When β-Ga<sub>2</sub>O<sub>3</sub>:Te (C2/m) with [Te] = 1.6×10²¹ cm⁻³ (4.17% of the Ga sites) (periodic array of neutral dopants, site beside 6 O, at the undoped r2SCAN lattice, lowest competing form, site symmetry m) is calculated with r2SCAN (remark: not checked against measurements), the energy relative to the preferred form with site symmetry m is 0.06 eV, the mean nearest-neighbor distance of Te is 2.151 Å, the shortest nearest-neighbor distance of Te is 2.050 Å, the longest nearest-neighbor distance of Te is 2.277 Å and the displacement of Te from the lattice site is 0.09 Å.